compound & symmetry & system & functional & volume per atom [Å³ per atom] \\
\hline
KMgBi & P4/nmm & at 4 GPa & GGA-PBEsol & 28.9 \\